DFT results

[optB86b-vdW] In2Si2O7 (space group C2/m), -1.6% uniaxial strain along [010]: strain-induced change in total energy = 1.259 meV/atom, uniaxial stress σ (positive in tension) = -1.991 GPa
[HSE06 hybrid DFT] MgZn4Se3Te2 (space group R3m), +2% biaxial strain in the (0001) plane: theoretical direct gap Eg,dir = 1.568 eV, strain-induced change in total energy = 6.415 meV/atom, ⟨σ∥⟩ (tension positive) = 1.902 GPa
[r2SCAN meta-GGA] RuSi (ruthenium monosilicide) (space group F4̄3m): density = 5.821 g/cm³, ⟨dNN⟩ = 2.287 Å, unit cell dimension a = 5.282 Å, shortest distance between ruthenium and a neighbouring atom = 2.287 Å; vs lab value: RuSi (FeSi type, P213): density 8.25 g/cm³
[LDA+SOC] HfPtSe₃Te (space group P3m1), +1.5% (0001) biaxial strain, out-of-plane dimension fixed: D(E) averaged from about 0.2 eV below to about 0.2 eV above EF = 0.221 states/eV per atom
[r2SCAN meta-GGA] Mg₅SSe₄ (space group Immm), at a pressure of 6 GPa: theoretical direct gap Eg,dir = 2.609 eV
[SevenNet-l3i5 (machine-learned potential)] Mo4WRu3 (space group I4/mmm): formation energy = 0.11 eV atom⁻¹
[r2SCAN-L] Sc₂Ru₃Sn (space group P3̄m1) (remark: doubtful: it includes the strain energy of another functional's geometry): formation energy = -0.53 eV atom⁻¹
[MACE-MPA-0 (machine-learned potential)] CaMgAu₂Ga (space group I4̄m2): formation energy = -0.62 eV atom⁻¹
[v2-sregTM] Ga5NP3As (space group Imm2): mh* (harmonic average over directions) = 0.198 m₀
[HSE06 hybrid DFT] WPtCu (space group P6̄m2) (remark: without LO-TO splitting): highest-frequency Γ mode without LO–TO splitting = 264 cm⁻¹
[WC] RuPt (space group P4/mmm): theoretical band gap = 0.00 eV
[HSE06 hybrid DFT] SrSe4 (space group Cmmm) (remark: doubtful: it relaxed to a cell whose proportions differ from the given one's by over 8%): formation energy = -0.70 eV atom⁻¹